Simulation summary

third oxidation transition state of the Al-As bond in the AlAs model cluster Al(OH)₂(H₂O)-AsH₂ with aqueous Br₂, 3 further explicit waters, etchant at 1 mol/L, multistep oxidation; at this point: Al-As breaks by ωB97M-V/SMD//B3LYP-D4 -> Al-As Wiberg bond order (bond to the leaving group) 0.33, IAO charge on the central Al atom 1.47 e, IAO atomic charge on the departing As atom 0.49 e